Calculated properties

Formula, Functional, Remark, E_m of the substitutional P–Ir vacancy pair along [310] [eV], E_m of the substitutional P–Ir vacancy pair along [-130] [eV], Phosphorus interstitial or interstitialcy migration barrier in the [310] direction [eV], Phosphorus interstitial or interstitialcy migration barrier in the [-130] direction [eV]
P diffusion along the Σ5 (001) twist GB in fcc Ir, DFT-r2SCAN, this method missed its lab check, 1.57, 1.41, 1.67, 1.66